Formula, Symmetry, Case, Functional, Remark, Result
orthorhombic ordered Hf0.5Ti0.5GeSi, "F222, #22", "Zr substituting for Ti, 1/6 substitution", r2SCAN, -, density of states N(E) averaged over approximately EF ± 0.4 eV 0.330 states/eV per atom
monoclinic ordered Sc0.5In0.5N(100), "C2/m, #12", t_film = 6.8 Å, LDA, -, E_surf 1.16 J m-2
hexagonal In2P2Sr(11-20), "P63/mmc, #194", t_film = 4.1 Å, PBE, -, mean nearest-neighbour (NN) spacing 2.599 Å; slab thickness between the outermost nuclei 2.084 Å; minimum nearest-neighbour distance 2.509 Å
monoclinic ordered In0.2Ga0.6Al0.2P0.4As0.6, "Cm, #8", -, PBEsol, -, atomic volume 22.7 Å³/atom
monoclinic ordered In0.2Ga0.8P0.6As0.4(010), "Cm, #8", t_film = 7.9 Å, PBEsol, -, E_surf 0.71 J m-2
monoclinic ordered InAl1.5Ga1.5NAs3, "C2, #5", -, PET-OMAD-S (machine-learned potential), -, "GH 38.80 GPa; Hill-averaged Young's modulus 99.52 GPa; ω_max(Γ) of the simulation cell 626.7 cm^-1; energy of mixing ΔE_mix (reference states: InGa3NAs3 and InAl3NAs3, both in space group Pmm2) 1.832 meV/atom"
cubic Laves phase Pd2Sr, "Fd-3m, #227", "neutral Sr vacancy, periodic cell with 24 atoms", PBEsol, -, average outward displacement of the defect's nearest neighbors -0.061 Å; maximum host-atom displacement Δr_max 0.433 Å
monoclinic C2SiZr, "Cm, #8", -, AM05, -, calculated VBM–CBM gap 0.43 eV
tetragonal ordered ZnS0.5Se0.5, "P-4m2, #115", "neutral Zn-on-S antisite defect, periodic cell with 32 atoms", PBE+D3(BJ), -, maximum spin magnetic moment on a single atom 0.629 μ_B
InAlNSb, R3m, "(11-20) surface, 7.7 Å film", LDA, -, IP 4.71 eV
K4ZnP2, R-3m, "(11-20) surface, 11.2 Å film", r2SCAN, -, calculated Eg^dir 0.915 eV
trigonal ordered Sn0.25Ge0.75, "P3m1, #156", "neutral Ge interstitial, Sn-rich limit, 36-atom supercell", optB86b-vdW, doubtful: it includes the strain energy of another functional's geometry, ΔEf 0.57 eV
HfZrS4, -, "Ta substituting for Hf in a sheet, 25% Ta", r2SCAN, -, work function 5.30 eV
orthorhombic B4ScTa, "Pmmm, #47", "neutral Sc vacancy, periodic cell with 24 atoms", PBEsol, -, average outward displacement of the defect's nearest neighbors -0.015 Å; maximum host-atom displacement Δr_max 0.030 Å
tetragonal tungsten trioxide, "P4/mmm, #123", "neutral W vacancy, +2% biaxial strain in the (001) plane, 32-atom supercell", PBEsol, -, average outward displacement of the defect's nearest neighbors 0.065 Å; maximum host-atom displacement Δr_max 0.145 Å
rock-salt hafnium carbide, "Fm-3m, #225", "Cl substituting for C, 1/16 substitution", MACE-MPA-0 (machine-learned potential), -, substitution energy 1.32 eV
trigonal ordered Ga0.5Al0.5As(11-20), "P3m1, #156", t_film = 4.0 Å, r2SCAN+D4, -, calculated Eg^dir 2.272 eV
alpha-tungsten carbide, -, "Hf substituting for W, 1/18 substitution", PBE, -, density of states N(E) averaged over approximately EF ± 0.4 eV 0.234 states/eV per atom
monoclinic AsCdPSn, "Cc, #9", -, optB88-vdW, -, atomic volume 28.2 Å³/atom
orthorhombic Mo2NbTi, "Imm2, #44", -, MACE-MPA-0 (machine-learned potential), without LO-TO splitting, highest optical phonon frequency at Γ 246 cm^-1
trigonal AlGaNP, "P3m1, #156", -, SevenNet-l3i5 (machine-learned potential), without LO-TO splitting, highest optical phonon frequency at Γ 498 cm^-1
Ba3SrCo4O12, Pm, "Fe substituting for Co (site 1 of 4), 25% Fe", PBEsol, -, density of states N(E) averaged over approximately EF ± 0.4 eV 0.354 states/eV per atom; spin polarization around the Fermi energy -65.11 %; net magnetic moment of the simulation cell (spin only) 5 μ_B; maximum spin magnetic moment on a single atom 1.829 μ_B
rhombohedral ordered In0.5AlGa0.5O3, "R3, #146", -, PBE, -, calculated largest gap near EF 2.876 eV; calculated E_LUMO − E_HOMO 2.876 eV
AlInGa2Zn2O8, C2/m, -, PBE, doubtful, harmonic mean of the directional hole effective masses 2.463 m_e